hexagonal lanthanum sesquioxide, La-site Zn (ZnLa), charge 0, spin 1/2, about Cs symmetry, nucleus: O with 4 La at 2.38 to 2.46 Å, 2.97 Å from the atom with the most spin, mean of 2 alike
functional: r2SCAN on HSE06 geometries
remark: a lower, rearranged state exists
quadrupole coupling eQVzz/h of ¹⁷O: -0.79 MHz
net spin on the atom (in its Voronoi cell): 0.030 electrons